formula	symmetry	case	theory	remark	result
InGaSe₂	P4/mmm	-	DFT (PBEsol)	-	V/N 22 A^3/atom
Na₂ZrSeO₆	R3̄	-1% biaxial strain in the (0001) plane	MS1	-	E_strained − E_unstrained 1.816 meV/atom; direction-averaged in-plane stress σ_ip (positive for tension) -3.010 GPa
LaCuAg₃Si₂	Amm2	+1.5% biaxial strain in the (001) plane	r2SCAN meta-GGA	-	V/N 18 A^3/atom
YNiAl3	Pnma	+1.5% uniaxial strain along [010]	DFT (PBEsol)	-	mean density of states in a window of roughly ±0.4 eV centred on E_F 0.450 states/eV per atom; E_strained − E_unstrained 1.923 meV/atom; uniaxial tensile stress (negative in compression) 2.390 GPa
C₂N₂S₃	Pnma	at 8 GPa	optPBE-vdW	-	reciprocal of the direction-averaged inverse hole effective mass 1.706 m0
LaRuPbSi	P2₁/m	-	r2SCAN meta-GGA	-	enthalpy of formation -0.7 eV/atom
YInPt₂O₇	Imma	-	DFT (PBEsol)	-	electron effective mass 1.94 m0
Ba₂SrTi₃O₉	Amm2	-	rigid-ion Morse (force field)	doubtful	G_H 89.35 GPa; E_VRH 227.0 GPa; ν (Hill average) 0.270; polycrystalline P-wave velocity 7.041 km/s; polycrystalline shear wave velocity 3.952 km/s; Debye temperature (elastic) 563.1 K
TaFe7	Fm-3m	on the lattice of TaPd7	OFR2	-	total magnetic moment per atom 2.1 μB/atom
Sr₄CaSnS₆	C2/m	-	r2SCAN meta-GGA	-	mean Ca-site bond distance (CN = 6) 2.922 Å
Ba₅SrLa₂In₈	I4/mmm	-	HSE06 hybrid DFT	-	computed bandgap energy 0.0 eV
NbWS₃Se	P3m1	-	r2SCAN+D3(BJ)	-	elastic stiffness c33 58.81 GPa; elastic stiffness c44 10.88 GPa; ν (Hill average) 0.259
SrCu₆F₈	R3̄	-	r2SCAN meta-GGA	-	ρ_calc 5.536 g/cm3; average nearest-neighbor distance ⟨d_NN⟩ 2.005 Å; lattice parameter along the a axis 8.543 Å; mean Cu-site bond distance (CN = 7) 2.332 Å
La4SeS4	C2/m	-	v2-sregTM	-	mean density of states in a window of roughly ±0.2 eV centred on E_F 0.485 states/eV per atom
Ti3Fe4Ga	P4/mmm	-	r2SCAN meta-GGA	-	enthalpy of formation -0.2 eV/atom
Fe₄Co₄PtNi	Amm2	at 10 GPa	DFT (PBEsol)	-	V/N 11 A^3/atom
Pb₃CdSnTe₅	R3̄m	R3m order with 14% unlike pairs	DFT (PBEsol)	doubtful: the gap is so narrow that the bands may be inverted	electron effective mass 0.43 m0
Ca₂Ti₂O₅	P4/mmm	on the lattice of Sr2Ti2O5	r2SCAN meta-GGA	-	elastic stiffness c33 130.8 GPa; elastic stiffness c44 45.44 GPa; ν (Hill average) 0.275; polycrystalline P-wave velocity 7.261 km/s; polycrystalline shear wave velocity 4.045 km/s; Debye temperature (elastic) 569.9 K
SnSbF₅	P1	-	r2SCAN+rVV10	doubtful	electron effective mass 1.35 m0
Mg₄SSe₂Te	Ama2	-	r2SCAN meta-GGA	-	electron effective mass 0.25 m0
Zr3SSe3Te2	P3m1	-2.4% biaxial strain in the (0001) plane	vdW-DF-cx	-	mean density of states in a window of roughly ±0.2 eV centred on E_F 0.275 states/eV per atom; E_strained − E_unstrained 10.11 meV/atom; direction-averaged in-plane stress σ_ip (positive for tension) -2.616 GPa
GaVSe4	Pnc2	-	PBEsol+DMFT	-	largest local d moment surviving at long times in the paramagnet 0.596 μB; largest instantaneous d-shell magnetic moment 1.963 μB; quasiparticle mass renormalization 1.377
Pb₄O₂TeSe	Amm2	-	r2SCAN meta-GGA	-	electron effective mass 0.43 m0
TiIrRhGa	I4̄m2	-	PET-MAD-S 1.6 (machine-learned potential)	-	elastic stiffness c44 100.6 GPa; ν (Hill average) 0.305; polycrystalline P-wave velocity 5.191 km/s; polycrystalline shear wave velocity 2.751 km/s; Debye temperature (elastic) 377.6 K
V₃NiN	Pm3̄m	-	BEEF-vdW	-	mean density of states in a window of roughly ±0.2 eV centred on E_F 1.005 states/eV per atom; G_H 91.94 GPa; E_VRH 242.6 GPa; elastic stiffness c11 395.9 GPa; elastic stiffness c12 137.8 GPa; elastic stiffness c44 73.07 GPa
Ta₄AuC₂As	P6̄m2	+0.8% biaxial strain in the (0001) plane	r2SCAN meta-GGA	-	E_strained − E_unstrained 2.107 meV/atom; direction-averaged in-plane stress σ_ip (positive for tension) 2.880 GPa
NaCu₂LaP₂	P3̄m1	-	optB88-vdW	-	mean density of states in a window of roughly ±0.2 eV centred on E_F 0.124 states/eV per atom
Rh₇Ag	Fm3̄m	-	r2SCAN+rVV10	-	mean density of states in a window of roughly ±0.2 eV centred on E_F 1.434 states/eV per atom
Kr (krypton)	P6₃/mmc	at 1.5 GPa	r2SCAN+D3(BJ)	-	reciprocal of the direction-averaged inverse hole effective mass 1.572 m0
Co₂Ir₄GaAl	P4/mmm	-	DFT (PBEsol)	-	lowest ω_opt(Γ) (< 0 if imaginary) 61.95 cm⁻¹
C₆H₄BClF₃AsO₂	C2/c	-	r2SCAN+D3(BJ)	-	enthalpy of formation -0.7 eV/atom
C₃H₁₂GaN	R3m	-	r2SCAN+D4	-	computed bandgap energy 6.0 eV